DFT results

Calculations on Nb3Pd2 intermetallic in I4/mmm with TPSS (remark: doubtful: it includes the strain energy of another functional's geometry) yield a ΔH_f of -0.24 eV/atom.